First-principles data

Formula; Functional; Remark; Result
film of tetragonal TaTe4 (110) on cubic La2O3 (110); r²SCAN+rVV10; this method failed a lab check: work of separation; work of separation 0.43 J/m^2
film of trigonal CaMg2Bi2 (0001) on trigonal CaCd2P2 (0001); r²SCAN+rVV10; -; "work of separation 0.91 J/m^2; smallest cross-interface atomic separation 2.70 Å; interface dipole 0.29 eV"
P4/nmm Ba2OTe(001) on R-3m Sb2Te2Se(0001); r²SCAN+rVV10; -; "work of separation 0.35 J/m^2; smallest cross-interface atomic separation 3.75 Å; interface dipole -0.45 eV"
film of γ-Ca2GeO4 (010) on HfO2 (011) [Pbca]; r²SCAN+rVV10; -; "work of separation 2.21 J/m^2; smallest cross-interface atomic separation 2.00 Å; interface dipole -0.87 eV"
film of tetragonal PdHg (101) on A15 W (100); r²SCAN+rVV10; -; "work of separation 3.60 J/m^2; smallest cross-interface atomic separation 2.65 Å; Φ(film) − Φ(substrate) -0.46 eV"
R-3m Ba2NF(10-14) on Pnma LaScO3(001); r²SCAN+rVV10; -; "work of separation 0.80 J/m^2; smallest cross-interface atomic separation 2.36 Å; interface dipole -1.35 eV"
Cmcm BaPdS2(110) on I-42d CuInTe2(103); r²SCAN+rVV10; -; "work of separation 0.59 J/m^2; smallest cross-interface atomic separation 2.21 Å; interface dipole -1.59 eV"
Fm-3m SrCl2(110) on R-3m BaSiF6(10-10); r²SCAN+rVV10; -; "work of separation 0.37 J/m^2; smallest cross-interface atomic separation 2.61 Å; interface dipole 0.80 eV"
interface between Pd (001) and zinc blende-type BN (110); r²SCAN+rVV10; this method failed its lab check; "work of separation 1.82 J/m^2; adhesion energy W_ad (capped at twice the metal's surface energy) 1.82 J/m^2; Young–Dupré contact angle 98 degrees"
interface between W (110) and PtSi (111); r²SCAN+rVV10; -; "work of separation 4.21 J/m^2; adhesion energy W_ad (capped at twice the metal's surface energy) 4.21 J/m^2; Young–Dupré contact angle 86 degrees; equilibrium interfacial distance d_0 1.91 Å"
film of B2 PrHg (110) on hexagonal Hf5Al3N (10-10); r²SCAN+rVV10; -; "work of separation 2.27 J/m^2; smallest cross-interface atomic separation 2.73 Å; Φ(film) − Φ(substrate) -1.43 eV"
P21/m V2O5(001) on P63/mmc InSe(0001); r²SCAN+rVV10; -; "work of separation 0.23 J/m^2; smallest cross-interface atomic separation 3.02 Å; interface dipole 1.62 eV"
Fm-3m PrH2(110) on I-42m Zr3GeO8(101); r²SCAN+rVV10; this method failed a lab check: work of separation; work of separation 1.97 J/m^2
film of hexagonal LiPd (0001) on rhombohedral Bi4Se3 (0001); r²SCAN+rVV10; -; "work of separation 1.39 J/m^2; smallest cross-interface atomic separation 2.37 Å; Φ(film) − Φ(substrate) -1.29 eV"
film of rhombohedral MoS2 (0001) on rhombohedral NaScO2 (0001); r²SCAN+rVV10; -; "work of separation 0.41 J/m^2; smallest cross-interface atomic separation 3.04 Å; interface dipole 2.47 eV"
film of tetragonal CoPt (001) on body-centered cubic Na (100); r²SCAN+rVV10; -; "work of separation 1.81 J/m^2; smallest cross-interface atomic separation 2.82 Å; Φ(film) − Φ(substrate) 2.55 eV"